Simulation summary

formula; case; functional; remark; result
RuF5* + AlH2* → RuF4* + AlH2F* on RuAl(110) (Al/Ru termination); -; r2SCAN+rVV10//rev-vdW-DF2; "the same calculation in rev-vdW-DF2 missed its lab check; the saddle has no imaginary mode on a rigid slab; a lower minimum lies just before the saddle; the slab's lower magnetic state isn't used; the top lies below the separated reactants or products"; activation energy relative to the separately adsorbed reactants -0.13 eV
surface step MoBr4* + SiH3* → MoBr3* + SiH3Br* at MoSi2(110) in its tetragonal phase with mixed Mo/Si termination; -; optB88-vdW//rev-vdW-DF2; the same calculation in rev-vdW-DF2 missed its lab check; activation energy relative to the separately adsorbed reactants 0.68 eV
surface reaction CH3CH2OH(ads) + O(ads) → CH3CH2O(ads) + OH(ads) on Mo(110) bearing 10.7 preadsorbed O per nm²; periodic surface cell of 1.12 square nanometres; optB88-vdW//rev-vdW-DF2; "the same calculation in rev-vdW-DF2 missed its lab check on clean surfaces' barriers; the layer has a lower arrangement that the search missed; the layer rearranges into a higher form than its reference, and a lower one may exist"; "activation energy relative to the separately adsorbed reactants 0.66 eV; activation energy of the reverse reaction from the separately adsorbed products 1.35 eV; transition-state energy relative to that on the clean surface, both referenced to the gas phase 0.75 eV"
reaction AlI* + H* → Al* + HI* on Al/Cu-terminated η2-CuAl(001) (axes b < c < a); -; optB88-vdW//rev-vdW-DF2; "the same calculation in rev-vdW-DF2 missed its lab check; the path's real top is probably higher; probably too high; only an estimate, as no saddle converged"; activation energy relative to the separately adsorbed reactants 1.72 eV
the reaction Pt(acac)2* + O* → Pt(CH3C(O)CHC(CH2)O)(acac)* + OH* on Pt(111); acac: acetylacetonate; r2SCAN+rVV10//rev-vdW-DF2; "the same calculation in rev-vdW-DF2 missed its lab check; the barrier may be too low, as DFT didn't follow the whole path"; activation energy relative to the separately adsorbed reactants 0.89 eV
the reaction Co(EtCp)2* + H* → Co(EtCp)* + EtCpH* on Co/Si-terminated CoSi2(110); EtCpH: 1-ethylcyclopentadiene; optB88-vdW//rev-vdW-DF2; "the same calculation in rev-vdW-DF2 missed its lab check; DFT didn't follow the whole path"; activation energy relative to the separately adsorbed reactants 1.67 eV
Ti(CH3)Cl3* + Si* → Ti(CH3)Cl2* + SiCl* on the Si/Ti-terminated Ti5Si3(0001) surface; -; r2SCAN+rVV10//rev-vdW-DF2; "the same calculation in rev-vdW-DF2 missed its lab check; run without spin, with rev-vdW-DF2's change with spin added; the program warned about an electronic state; the barrier may be too low, as DFT didn't follow the whole path"; activation energy relative to the separately adsorbed reactants 0.98 eV
reaction Al(C2H5)3Cl* + ZrCp2Cl* → Zr(C2H5)Cp2Cl* + Al(C2H5)2Cl* on Al-terminated D023-ZrAl3(110); -; rev-vdW-DF2; "this method missed its lab check; the path's real top is probably higher; only an estimate, as no saddle converged"; activation energy relative to the separately adsorbed reactants 1.17 eV